Calculated properties

According to HSE06, an aluminum substitutional on cadmium (Al(Cd)) (site 3 of 3) in Cd7MgTe8 (I-42m) (1 in 14) has a calculated max. energy gap near EF of 1.581 eV and a calculated E_LUMO − E_HOMO of 0.000 eV. According to LDA, the (001) facet of PtGeSb (P2_1/c) (8.8 Å film) has a calculated VBM–CBM gap of 0.00 eV. At the HSE06 level, the (001) facet of ZrHg3Se2Br6 (P2_1/c) (20.3 Å film) shows an average distance from each atom to its closest neighbor of 2.555 angstrom, a separation of the film's two opposite outermost atomic planes of 18.54 angstrom and a closest atom–atom distance of 2.445 angstrom. At the HSE06 level, a palladium substitutional on indium (Pd(In)) in indium monoantimonide (P3m1) (1 in 18) (remark: doubtful) shows an energy of substitution of 1.23 eV.